Simulation summary

| formula | space group | case | functional | remark | result |
|---|---|---|---|---|---|
| Ta at the Σ13 (510)[001] symmetric tilt grain boundary in fcc Cu | - | solute concentration at the boundary of 1 atom/0.98 nm² | PBEsol | the same calculation in r2SCAN missed its lab check | segregation energy from a substitutional site in bulk Cu (negative if bound) (most stable site) -1.09 eV |
| reactant-side complex (gas-phase silylation, ScCl3 + Si2Cl6 → Sc(SiCl3)Cl2 + SiCl4) | - | singlet spin state | PW6B95-D3(BJ)//ωB97X-D3(BJ) | not checked against measurements | enthalpy at 298 K relative to the separated reactants -61.8 kJ/mol |
| orthorhombic TiSi2 | Cmcm | Cr diffusion via vacancies, substituting for Ti, with an Ti vacancy partner, cell setting a < c < b | r²SCAN | not checked against measurements; an upper bound; activation energies built on it missed their lab check | migration barrier (along [001]) 4.84 eV; upper bound on the migration barrier (within the (010) plane) 5.29 eV; upper bound on the migration barrier (in all three dimensions) 6.44 eV; top of the highest hop in which the guest moves (above the lowest guest-vacancy pair) 3.12 eV |
| ordered Hf0.5Zr0.5O2 | Pc | Sr–Sc defect pair (Sr_Hf–Sc_Hf), polar orthorhombic phase, Hf and Zr in alternate (001) planes, charge 0, spin 1/2, about C1 symmetry, nucleus: Sc with 7 O at 2.02 to 2.27 Å, part of the defect, 3.75 Å from the atom with the most spin | r2SCAN on HSE06 geometries | a lower, rearranged state exists | net spin on the atom (in its Voronoi cell) 0.000 electrons |